compound	symmetry	system	functional	remark	result
EuLaI4 (europium lanthanum iodide)	C2/c	point defect Sr_Eu, 1 of 4 replaced	r2SCAN	-	DOS spin polarization near EF 22.58 %; net magnetic moment of the simulation cell (spin only) 21.63 μ_B; maximum site-projected spin moment 6.996 μ_B
SrSnS2 (strontium tin sulfide)	P21/m	(100)-oriented surface, 4.2 Å thick film	SCAN+rVV10	-	electron affinity (EA) 2.33 eV
SnPt3S8	P2/m	sheet, 2 layers	rVV10	-	electron affinity (EA) 5.07 eV
Ca4PbTe5	I4/mmm	-	LDA	-	mh* (harmonic average over directions) 0.173 m₀
intermetallic Mo3Co3Al2 (10-10) surface	R32	6.0 Å thick film	HSE12s	-	mean density of states in a window of roughly ±0.2 eV centred on EF 0.506 states/eV per atom
Al5As3Sb2 (11-20) surface	R3m	8.3 Å thick film	HSE06	-	calculated Eg (direct) 1.835 eV
AlGeP (11-20) surface	P3m1	5.9 Å thick film	PBEsol	-	electron work function 5.09 eV
Mg2Zn5O7 (magnesium zinc oxide)	C2/m	point defect Ga_Zn (site 1 of 3), 1 of 15 replaced	r²SCAN+D3(BJ)-ATM	-	calculated largest Eg near the Fermi energy 2.159 eV; calculated occupied-unoccupied gap 0.000 eV
KAgO2	Pmmm	neutral Ag vacancy, 32-atom cell	mTASK	-	net magnetic moment of the simulation cell (spin only) 3 μ_B; maximum site-projected spin moment 0.688 μ_B
Rb2KRhF6 (rubidium potassium rhodium fluoride)	Fm-3m	(110)-oriented surface, 12.6 Å thick film	r2SCAN	-	electron affinity (EA) 2.39 eV
LaIr4Ge6 (lanthanum iridium germanide)	I-42m	(001)-oriented surface, 8.9 Å thick film	PBEsol	-	mean density of states in a window of roughly ±0.2 eV centred on EF 0.427 states/eV per atom
CdZn4Se2Te3	Cm	Bi substituting for Te (next to 3 Cd and 1 Zn), 1 in 9	SOGGA	doubtful: it includes the strain energy of another functional's geometry	substitutional energy 1.67 eV
Mg2ZnHgSi4As8	Pm	-	SevenNet-0 (machine-learned potential)	-	volume per atom 24.4 Å³/atom
CdHg2Se2Te (100) surface	Cmc21	13.2 Å thick film	r2SCAN	-	mean NN distance 2.657 angstrom; z_max − z_min of the slab's atomic positions 11.38 angstrom; shortest interatomic distance 2.563 angstrom
Ga8P5As3	R3m	-	BEEF-vdW	-	calculated largest Eg near the Fermi energy 1.060 eV; calculated occupied-unoccupied gap 1.060 eV
intermetallic Mg2HfCu9	R-3m	-	WC	-	mean density of states in a window of roughly ±0.4 eV centred on EF 0.481 states/eV per atom
Ga4AlP2As3	P1	neutral Ga vacancy (site 3 of 4), 30-atom cell	PBEsol+D3(BJ)	doubtful: the moment doesn't fit the electron count, so bands are partly filled on this k-mesh	net magnetic moment of the simulation cell (spin only) 0.526 μ_B; maximum site-projected spin moment 0.145 μ_B
SrLaPSe	R3m	point defect Sr_i (q = 0), 28-atom supercell	HSE06	-	calculated largest Eg near the Fermi energy 1.468 eV; calculated occupied-unoccupied gap 0.000 eV
HfTaVC2 (hafnium tantalum vanadium carbide)	R3m	(11-20)-oriented surface, 4.7 Å thick film	PBEsol+DMFT	-	maximum PM-phase persistent d-shell moment 0.145 μ_B; largest instantaneous d-shell magnetic moment 1.769 μ_B
KTlCl2 (potassium thallium chloride)	Fm-3m	-	PET-OMat-S (machine-learned potential)	-	lowest zone-center optical phonon frequency (negative if imaginary) 45.04 cm⁻¹
intermetallic MoIr	-	(110)-cut slab, ~10 Å thick ({100} of the parent cubic lattice), outermost Ir replaced by Rh	vdW-DF	-	mean density of states in a window of roughly ±0.2 eV centred on EF 1.029 states/eV per atom
Ti2Ta2Zn	Fmmm	(100) surface, 3.5 Å film	r2SCAN	-	mean NN distance 2.645 angstrom; z_max − z_min of the slab's atomic positions 1.966 angstrom; shortest interatomic distance 2.452 angstrom
intermetallic ScPdSn	P-62c	-	PBEsol	doubtful	mean density of states in a window of roughly ±0.4 eV centred on EF 0.416 states/eV per atom
tetragonal Ag2HgI4	-	point defect V_I (q = 0), 35-atom supercell	LDA	doubtful	net magnetic moment of the simulation cell (spin only) 0.000 μ_B; maximum site-projected spin moment 0.000 μ_B